First-principles data

AlGaAsSb (Pm) by r²SCAN -> ΔE_mix vs. P3m1 Ga₂AsSb and P3m1 Al₂AsSb 4.249 meV per atom